PET-OMat-S (machine-learned potential) run on AgYSSe (Cmm2) finished: heat of formation = -1.29 eV/atom
HSE06 run on Ni-Ga-Al compound NiGa2Al6 (P-62m) finished: heat of formation = -0.19 eV/atom
GAM run on mercury zinc selenide (Hg3ZnSe4) (I-42m) finished: heat of formation = -0.18 eV/atom
PET-OMat-S (machine-learned potential) run on Mg-Zr-Ir-In compound MgZrIrIn (F-43m) finished: heat of formation = -0.47 eV/atom
PET-MAD-S 1.6+D3(BJ) (machine-learned potential) run on BSCl (P21/m) finished: heat of formation = -0.81 eV/atom
vdW-DF2 run on barium gallium aluminum silicide (Ba4Ga4Al3Si) (I-42m) (remark: doubtful: it includes the strain energy of another functional's geometry) finished: heat of formation = -0.36 eV/atom
PBEsol run on lanthanum tantalum oxide (LaTaO4) (P4/nbm) finished: heat of formation = -3.26 eV/atom
SCAN run on Na3TaSSe3 (R3m) (remark: doubtful: it includes the strain energy of another functional's geometry) finished: heat of formation = -1.14 eV/atom
rev-vdW-DF2 run on iron cobalt germanide (FeCo4Ge3) (P4/mmm) (remark: doubtful: it includes the strain energy of another functional's geometry) finished: heat of formation = -0.04 eV/atom
LDA run on cadmium gallium bismuth telluride (CdGa4Bi4Te) (R3m) (remark: doubtful: it includes the strain energy of another functional's geometry) finished: heat of formation = -0.01 eV/atom
r2SCAN run on HfSi2C3 (P3m1) finished: heat of formation = -0.22 eV/atom
HSE06 run on gold vanadium selenide (Au3VSe4) (P-43m) finished: heat of formation = -0.32 eV/atom
r2SCAN run on SnMg4C2Sb (P-6m2) finished: heat of formation = 0.29 eV/atom
r2SCAN run on cesium niobium sulfide (CsNbS2) (P-6m2) finished: heat of formation = -1.28 eV/atom
r2SCAN run on L21 GaFe2Mn (Fm-3m) (remark: not the ground state) finished: heat of formation = 0.05 eV/atom
r2SCAN-L run on lithium silver phosphide (LiAgP2) (C2/m) finished: heat of formation = -0.24 eV/atom